Calculated properties

crystal, symmetry, system, theory, remark, result
Fe3 Mn3 Pt2, #166, at 1.5 GPa, HISS, "not the ground state; doubtful: the run may have ended in a false, metastable or unconverged electronic or spin state", "near-Fermi-level density of states (DOS, window half-width ≈ 0.2 eV) 0.204 states/eV per atom; degree of spin polarisation around EF 14.13 %; maximum site-projected spin moment 4.025 Bohr magnetons"
As2 In4 N1 P1, #156, at 1 GPa, DFT-HSE06, -, "near-Fermi-level density of states (DOS, window half-width ≈ 0.2 eV) 0.048 states/eV per atom"
Ru3Ni2Al5, P2/m, +0.75% biaxial strain in the (001) plane, LAK, -, "near-Fermi-level density of states (DOS, window half-width ≈ 0.2 eV) 0.216 states/eV per atom"
Ge1 La1 Ni2, #63, -, DFT-r2SCAN, -, "near-Fermi-level density of states (DOS, window half-width ≈ 0.2 eV) 0.723 states/eV per atom"
Al2 Cu1 Ti2, #160, -, DFT-PBEsol, -, "near-Fermi-level density of states (DOS, window half-width ≈ 0.2 eV) 0.790 states/eV per atom"
PtPd2Cu, P4/mmm, -, MS2, -, "near-Fermi-level density of states (DOS, window half-width ≈ 0.2 eV) 0.932 states/eV per atom; average band velocity magnitude at EF 4.050 10⁵ m/s"
Cu2 Ge1 V1, #139, -, DFT-r2SCAN, -, "near-Fermi-level density of states (DOS, window half-width ≈ 0.2 eV) 0.820 states/eV per atom; average band velocity magnitude at EF 3.518 10⁵ m/s"
Hf1 Se1 Te3, #40, -, mTASK, -, "near-Fermi-level density of states (DOS, window half-width ≈ 0.2 eV) 0.076 states/eV per atom"
rock-salt CdTe, Fm-3m, +0.75% biaxial strain in the (110) plane, SCAN, -, "near-Fermi-level density of states (DOS, window half-width ≈ 0.2 eV) 0.442 states/eV per atom; average band velocity magnitude at EF 5.360 10⁵ m/s; elastic strain energy 0.452 meV/atom; mean biaxial stress (tension positive) 0.616 GPa"
B1 N2 Sc1, #12, uniaxial strain ε = +1% along [100], rev-vdW-DF2, -, "near-Fermi-level density of states (DOS, window half-width ≈ 0.2 eV) 0.122 states/eV per atom"
Ir1 Ru1 Y1, #74, "(001) biaxial strain, ε = -2.4%", DFT-r2SCAN, "doubtful: the average over energy may be far from the value at the Fermi level itself, and can even change the other way", "near-Fermi-level density of states (DOS, window half-width ≈ 0.2 eV) 0.898 states/eV per atom"
Au2 Ge2 Sc1 Y1, #156, -, r2SCAN+rVV10, "doubtful: the average over energy may be far from the value at the Fermi level itself, and can even change the other way", "near-Fermi-level density of states (DOS, window half-width ≈ 0.2 eV) 0.334 states/eV per atom"
Ag5 Sn3, #12, -, DFT-HSE06, -, "near-Fermi-level density of states (DOS, window half-width ≈ 0.2 eV) 0.290 states/eV per atom"
Al4 C5 Ta1, #87, -, AM05, -, "near-Fermi-level density of states (DOS, window half-width ≈ 0.2 eV) 0.485 states/eV per atom"
Al2 Fe1 Ir2 Mn1 Ta2, #115, -, MS0, -, "near-Fermi-level density of states (DOS, window half-width ≈ 0.2 eV) 0.170 states/eV per atom; degree of spin polarisation around EF 89.45 %; maximum site-projected spin moment 1.321 Bohr magnetons"
Ag2 Al1 Ca2 Sn3, #8, at 0.5 GPa, SOGGA, -, "near-Fermi-level density of states (DOS, window half-width ≈ 0.2 eV) 0.389 states/eV per atom"
Re2IrNi3Ga2, P-4m2, -, BEEF-vdW, -, "near-Fermi-level density of states (DOS, window half-width ≈ 0.2 eV) 1.045 states/eV per atom"
La2RhPt3Pb4, P-4m2, -, BEEF-vdW, doubtful, "near-Fermi-level density of states (DOS, window half-width ≈ 0.2 eV) 0.694 states/eV per atom"
ScNbRuIn, P4mm, +1.6% uniaxial strain along [100], DFT (LDA), -, "near-Fermi-level density of states (DOS, window half-width ≈ 0.2 eV) 0.832 states/eV per atom; average band velocity magnitude at EF 2.320 10⁵ m/s"
Ag7 Ge1, #225, -, vdW-DF2, -, "near-Fermi-level density of states (DOS, window half-width ≈ 0.2 eV) 0.277 states/eV per atom"
LiHf3O6, Cm, -, DFT-r2SCAN, -, "near-Fermi-level density of states (DOS, window half-width ≈ 0.2 eV) 0.301 states/eV per atom"
Ba1 O6 Pb1 Ta2, #123, -, WC, -, "near-Fermi-level density of states (DOS, window half-width ≈ 0.2 eV) 0.342 states/eV per atom"
D019 MoIr3, -, -, r2SCAN-L, -, "near-Fermi-level density of states (DOS, window half-width ≈ 0.2 eV) 0.644 states/eV per atom"
Cr3Al, Pm-3n, -, BEEF-vdW, -, "near-Fermi-level density of states (DOS, window half-width ≈ 0.2 eV) 0.745 states/eV per atom; Voigt–Reuss–Hill shear modulus 121.2 GPa; Young's modulus (Voigt–Reuss–Hill average) 304.7 GPa; C11 410.9 GPa; C12 108.2 GPa; C44 104.4 GPa"